DFT results

At the PBEsol, quasi-harmonic to first order level, Ho2CBi (space group P63/mmc) shows an orientationally averaged linear TEC α at T = 300 K (GGA-PBEsol) of 13.8 ppm/K, a mean linear CTE (300–1000 K, PBEsol) of 14.4 ppm/K, a thermodynamic Gruneisen parameter γth from PBEsol at T = 300 K of 2.04 and a (∂P/∂T)_V at 300 K from PBEsol of 3.59 MPa/K. At the PBEsol, quasi-harmonic to first order level, SrPd5P3 (space group Cmcm) shows an orientationally averaged linear TEC α at T = 300 K (GGA-PBEsol) of 12.6 ppm/K, a mean linear CTE (300–1000 K, PBEsol) of 13.3 ppm/K, a thermodynamic Gruneisen parameter γth from PBEsol at T = 300 K of 2.20 and a (∂P/∂T)_V at 300 K from PBEsol of 5.15 MPa/K. At the PBEsol, quasi-harmonic to first order level, Mg2Pd5Hg2Cd (space group P4/mmm) shows an orientationally averaged linear TEC α at T = 300 K (GGA-PBEsol) of 15.2 ppm/K, a mean linear CTE (300–1000 K, PBEsol) of 15.8 ppm/K, a thermodynamic Gruneisen parameter γth from PBEsol at T = 300 K of 2.31 and a (∂P/∂T)_V at 300 K from PBEsol of 5.64 MPa/K. According to PBEsol, quasi-harmonic to first order, Nb5B3C (space group Cmcm) has an orientationally averaged linear TEC α at T = 300 K (GGA-PBEsol) of 5.1 ppm/K, a mean linear CTE (300–1000 K, PBEsol) of 6.1 ppm/K, a thermodynamic Gruneisen parameter γth from PBEsol at T = 300 K of 1.46 and a (∂P/∂T)_V at 300 K from PBEsol of 3.88 MPa/K. At the PBEsol, quasi-harmonic to first order level, Y3Tc (space group Pnma) shows an orientationally averaged linear TEC α at T = 300 K (GGA-PBEsol) of 8.7 ppm/K, a mean linear CTE (300–1000 K, PBEsol) of 9.2 ppm/K, a thermodynamic Gruneisen parameter γth from PBEsol at T = 300 K of 1.04 and a (∂P/∂T)_V at 300 K from PBEsol of 1.65 MPa/K. According to PBEsol, quasi-harmonic to first order, KBaOs4P4 (space group Cmmm) has an orientationally averaged linear TEC α at T = 300 K (GGA-PBEsol) of 10.4 ppm/K, a mean linear CTE (300–1000 K, PBEsol) of 11.0 ppm/K and a thermodynamic Gruneisen parameter γth from PBEsol at T = 300 K of 1.16. At the PBEsol, quasi-harmonic to first order level, MoAl11 (space group P-31m) shows an orientationally averaged linear TEC α at T = 300 K (GGA-PBEsol) of 16.3 ppm/K, a mean linear CTE (300–1000 K, PBEsol) of 17.4 ppm/K, a thermodynamic Gruneisen parameter γth from PBEsol at T = 300 K of 1.95 and a (∂P/∂T)_V at 300 K from PBEsol of 4.67 MPa/K. According to PBEsol, quasi-harmonic to first order, ordered Sr0.75Ca0.25Sn4 (space group Imm2) has an orientationally averaged linear TEC α at T = 300 K (GGA-PBEsol) of 21.4 ppm/K, a thermodynamic Gruneisen parameter γth from PBEsol at T = 300 K of 1.94 and a (∂P/∂T)_V at 300 K from PBEsol of 2.89 MPa/K. At the PBEsol, quasi-harmonic to first order level, YThSbP (space group R3m) shows an orientationally averaged linear TEC α at T = 300 K (GGA-PBEsol) of 8.2 ppm/K, a mean linear CTE (300–1000 K, PBEsol) of 8.7 ppm/K and a thermodynamic Gruneisen parameter γth from PBEsol at T = 300 K of 1.44. According to PBEsol, quasi-harmonic to first order, La(CN2)F (space group Cmcm) has an orientationally averaged linear TEC α at T = 300 K (GGA-PBEsol) of 14.4 ppm/K, a mean linear CTE (300–1000 K, PBEsol) of 15.4 ppm/K and a thermodynamic Gruneisen parameter γth from PBEsol at T = 300 K of 1.77. According to PBEsol, quasi-harmonic to first order, BaHgSbH (space group P3m1) has an orientationally averaged linear TEC α at T = 300 K (GGA-PBEsol) of 17.3 ppm/K, a mean linear CTE (300–1000 K, PBEsol) of 18.4 ppm/K, a thermodynamic Gruneisen parameter γth from PBEsol at T = 300 K of 1.43 and a (∂P/∂T)_V at 300 K from PBEsol of 1.98 MPa/K. At the PBEsol, quasi-harmonic to first order level, MgAl2S4 (space group I-42m) shows an orientationally averaged linear TEC α at T = 300 K (GGA-PBEsol) of 6.1 ppm/K, a mean linear CTE (300–1000 K, PBEsol) of 7.1 ppm/K and a thermodynamic Gruneisen parameter γth from PBEsol at T = 300 K of 0.46. At the PBEsol, quasi-harmonic to first order level, LaCu6P2 (space group P4/mmm) shows an orientationally averaged linear TEC α at T = 300 K (GGA-PBEsol) of 14.7 ppm/K, a mean linear CTE (300–1000 K, PBEsol) of 15.5 ppm/K, a thermodynamic Gruneisen parameter γth from PBEsol at T = 300 K of 1.85 and a (∂P/∂T)_V at 300 K from PBEsol of 5.09 MPa/K. At the PBEsol, quasi-harmonic to first order level, Th3Si2 (space group P4/mbm) shows an orientationally averaged linear TEC α at T = 300 K (GGA-PBEsol) of 7.4 ppm/K, a mean linear CTE (300–1000 K, PBEsol) of 8.0 ppm/K and a thermodynamic Gruneisen parameter γth from PBEsol at T = 300 K of 1.34. According to PBEsol, quasi-harmonic to first order, Ca5Ga3 (space group I4/mcm) has an orientationally averaged linear TEC α at T = 300 K (GGA-PBEsol) of 18.7 ppm/K, a thermodynamic Gruneisen parameter γth from PBEsol at T = 300 K of 1.24 and a (∂P/∂T)_V at 300 K from PBEsol of 1.80 MPa/K. At the PBEsol, quasi-harmonic to first order level, TmIr3B2 (space group P6/mmm) shows an orientationally averaged linear TEC α at T = 300 K (GGA-PBEsol) of 8.5 ppm/K, a mean linear CTE (300–1000 K, PBEsol) of 9.4 ppm/K, a thermodynamic Gruneisen parameter γth from PBEsol at T = 300 K of 2.46 and a (∂P/∂T)_V at 300 K from PBEsol of 6.80 MPa/K. At the PBEsol, quasi-harmonic to first order level, TaRe (space group Pm-3m) shows an orientationally averaged linear TEC α at T = 300 K (GGA-PBEsol) of 4.7 ppm/K, a mean linear CTE (300–1000 K, PBEsol) of 4.9 ppm/K and a thermodynamic Gruneisen parameter γth from PBEsol at T = 300 K of 1.69. At the PBEsol, quasi-harmonic to first order level, SrOsSi3 (space group I4mm) shows an orientationally averaged linear TEC α at T = 300 K (GGA-PBEsol) of 10.9 ppm/K, a mean linear CTE (300–1000 K, PBEsol) of 11.8 ppm/K, a thermodynamic Gruneisen parameter γth from PBEsol at T = 300 K of 1.63 and a (∂P/∂T)_V at 300 K from PBEsol of 3.43 MPa/K. At the PBEsol, quasi-harmonic to first order level, Er2AlGe2 (space group P4/mbm) shows an orientationally averaged linear TEC α at T = 300 K (GGA-PBEsol) of 14.5 ppm/K, a mean linear CTE (300–1000 K, PBEsol) of 15.3 ppm/K, a thermodynamic Gruneisen parameter γth from PBEsol at T = 300 K of 1.87 and a (∂P/∂T)_V at 300 K from PBEsol of 3.72 MPa/K. At the PBEsol, quasi-harmonic to first order level, Tm2GaGe2 (space group P4/mbm) shows an orientationally averaged linear TEC α at T = 300 K (GGA-PBEsol) of 15.0 ppm/K, a mean linear CTE (300–1000 K, PBEsol) of 15.3 ppm/K, a thermodynamic Gruneisen parameter γth from PBEsol at T = 300 K of 1.74 and a (∂P/∂T)_V at 300 K from PBEsol of 3.49 MPa/K. According to PBEsol, quasi-harmonic to first order, NaZr3N4 (space group Pm-3m) has an orientationally averaged linear TEC α at T = 300 K (GGA-PBEsol) of 9.4 ppm/K, a mean linear CTE (300–1000 K, PBEsol) of 10.6 ppm/K, a thermodynamic Gruneisen parameter γth from PBEsol at T = 300 K of 2.28 and a (∂P/∂T)_V at 300 K from PBEsol of 6.37 MPa/K.